Computed values

DFT-r2SCAN gives ThNi2Ge2 (I4/mmm) a mean Bader charge on thorium atoms of 1.82 e, a mean Bader charge on nickel atoms of -0.40 e and a mean Bader charge on germanium atoms of -0.52 e.
DFT-r2SCAN gives Ti3Rh2Pt (Cmmm) a mean Bader charge on titanium atoms of 1.41 e, a mean Bader charge on rhodium atoms of -1.27 e and a mean Bader charge on platinum atoms of -1.70 e.
r2SCAN+U+rVV10 gives BaCrSn2F8 (P-1) a mean Bader charge on barium atoms of 1.75 e, a mean Bader charge on chromium atoms of 1.53 e, a mean Bader charge on tin atoms of 1.59 e and a mean Bader charge on fluorine atoms of -0.81 e.
DFT-r2SCAN gives Sr₃In(BO₃)₃ (R3̄) a mean Bader charge on strontium atoms of 1.66 e, a mean Bader charge on indium atoms of 2.02 e, a mean Bader charge on boron atoms of 2.40 e and a mean Bader charge on oxygen atoms of -1.57 e.
DFT-r2SCAN predicts that Ba₂OF₂ (P4₂/mcm) has a mean Bader charge on barium atoms of 1.57 e, a mean Bader charge on oxygen atoms of -1.39 e and a mean Bader charge on fluorine atoms of -0.88 e.
DFT-r2SCAN gives La₂Pd₃GaAs₄ (P4̄m2) a mean Bader charge on lanthanum atoms of 1.64 e, a mean Bader charge on palladium atoms of -0.46 e, a mean Bader charge on gallium atoms of 0.22 e and a mean Bader charge on arsenic atoms of -0.53 e.
DFT-r2SCAN gives Hf₅N₂ (C2/c) a mean Bader charge on hafnium atoms of 0.80 e and a mean Bader charge on nitrogen atoms of -2.00 e.
r2SCAN+U predicts that Mn₂Si₄O₁₁ (P1̄) has a mean Bader charge on manganese atoms of 1.88 e, a mean Bader charge on silicon atoms of 3.34 e and a mean Bader charge on oxygen atoms of -1.56 e.